crystal; space group; case; theory; ¹⁷O hyperfine coupling (Axx + Ayy + Azz)/3 [MHz]; A_dip(¹⁷O) (A∥ = A_iso + 2A_dip) [MHz]; spin density integrated over the atom's Voronoi cell [electrons]
monoclinic HfO2; P21/c; Nb on Hf's site next to Sr on Hf's site, charge -2, spin 1/2, about C1 symmetry, nucleus: O with 1 Hf at 1.98 Å, 1 Nb at 1.99 Å and 1 Sr at 2.43 Å, 1.99 Å from the atom with the most spin; DD-PBE0 on HSE06 geometries; 3.73; -5.38; 0.045